Calculated properties

| Crystal | Space group | Case | Method | Remark | Calculated E_g [eV] | measured |
|---|---|---|---|---|---|---|
| Mg2HgSe3 | Cc, no. 9 | - | mBJ | - | 2.3 | - |
| Pt5NiGeSi2 | I-4m2 | (100) surface, 7.8 Å film | GGA-PBEsol | - | 0.0 | - |
| Ti2VMo2 | R-3m, no. 166 | - | HSEsol | - | 0.0 | - |
| Mg4Pt2PdAg | R-3m, no. 166 | (11-20) facet, 11.2 Å film | HSE | - | 0.0 | - |
| IrSbAs | - | thin film exposing the (001) face, about 9 Å thick (on the ordered crystal's own axes), with P for the outermost As | HSE12 | - | 0.0 | - |
| La6AlSb2 | P-62m, no. 189 | (10-10) facet, 14.7 Å film | r²SCAN+D3(BJ) | - | 0.0 | - |
| Ti2Ni3Cu3 | R32, no. 155 | (10-10) facet, 9.8 Å film | SOGGA | - | 0.0 | - |
| In2GaTe2Se | I4mm, no. 107 | (100) facet, 8.4 Å film | HSE | - | 0.0 | - |
| Ca3IrAl3Si2 | P-62m, no. 189 | (10-10) facet, 11.8 Å film | HSE | - | 0.0 | - |
| ordered Hg0.2Mg0.8Se0.2Te0.8 | Cm, no. 8 | - | MS-B86bl | - | 0.9 | - |
| SrB2C2 | I4/mcm, no. 140 | - | GW (G0W0@HSE06) | - | 1.1 | - |
| ordered Ba0.5Sr1.5LaO3 | C2, no. 5 | - | HSE | - | 0.0 | - |
| RhNiZn2 | Fm-3m, no. 225 | - | HSE | - | 0.0 | - |
| HfNi2As2 | P-3m1, no. 164 | (11-20) facet, 5.9 Å film | HISS | - | 0.0 | - |
| RhPt3In | Cmcm | (001) surface, 5.9 Å film | HSE12 | - | 0.0 | - |
| Al2GeTe | I-42d, no. 122 | - | HSE | - | 1.6 | - |
| Ca6Mg2N | Fm-3m, no. 225 | (111) facet, 11.8 Å film | HSE | - | 0.0 | - |
| MoPd3 | R-3m, no. 166 | (10-10) facet, 7.9 Å film | HISS | - | 0.0 | - |
| γ′-gallium selenide | - | - | DD-RSH-CAM | - | 2.1 | GaSe (phase not stated): band gap 2.0 eV |
| Mg3Ir2Ag | - | thin film exposing the (110) face, about 11 Å thick (on the ordered crystal's own axes) | GGA-PBEsol | - | 0.0 | - |
| RhPt2Pd8 | C2/m | - | HSE | - | 0.0 | - |
| HfW2RuO8 | Cmm2 | (010) surface, 3.4 Å film | r²SCAN | doubtful: the gap is so narrow that the bands may be crossed or inverted | 0.1 | - |
| Mg3Sc4Rh | P4/mmm, no. 123 | (110) facet, 4.6 Å film | r²SCAN | - | 0.0 | - |
| Hf4GaGeC2 | P-6m2, no. 187 | (11-20) facet, 4.9 Å film | HSE | - | 0.0 | - |
| ordered Sn0.4Ge0.6Se0.2Te0.8 | R3m, no. 160 | - | HSE | - | 0.6 | - |
| Hf2Pd2Au | Cmcm | (001) surface, 9.7 Å film | HSE03 | - | 0.0 | - |
| VPdTe4 | Cm, no. 8 | 2D sheet, 1 layer | r²SCAN+D3(BJ) | - | 0.0 | - |
| In2Au2Sn | P-3m1, no. 164 | (10-10) facet, 11.9 Å film | HSE | - | 0.0 | - |
| Ag6InAl | R-3 | - | DFT-LDA | - | 0.0 | - |
| TiRu2Al | P4/mmm, no. 123 | (110) facet, 6.4 Å film | DFT-LDA | - | 0.0 | - |
| MnFeCo6Ga4 | I4/mmm | - | PBEsol+DMFT | - | 0.0 | - |
| TaNi2Cu | Pmmn, no. 59 | - | GGA-PBEsol | - | 0.0 | - |